{"formula": "Cu2Lu", "sg": "Imma", "xc": "RPBE", "remark": "not checked against measurements", "Fermi surface area (both spin channels included) [Å⁻²]": 25.0, "average Fermi velocity [×10⁵ m/s]": 5.99, "N(EF) [states/(eV atom)]": 0.528}